First-principles data

| formula | case | functional | remark | result |
|---|---|---|---|---|
| β-trisilicon tetranitride | Os at the Si position, charge -1, spin 1/2, about Cs symmetry, nucleus: Si with 4 N at 1.68 to 1.76 Å, 2.97 Å from the atom with the most spin, mean of 2 alike | HSE06 | the isotropic part lacks core polarization | ²⁹Si Fermi contact term -24.0 MHz; axial component b of the ²⁹Si hyperfine tensor (A∥ = a + 2b) -1.27 MHz |
| Ir(111), with a quarter layer of O in fcc hollows (2×2) | surface Ir atom (bonded to 9 Ir, and to Co of the adsorbate; 1.2 Å below the adsorbate-free surface's top heavy atom) beside intact adsorbed CoCp(CO)2, coverage 0.98 per nm² | r2SCAN on r2SCAN+rVV10 geometries | at best metastable, as a reacted form is lower; a bond of the surface opens | Bader atomic charge q(Ir) in the electronic ground state -0.08 e; Bader atomic charge q(Ir) in the core-hole final state, hole charge counted -0.24 e |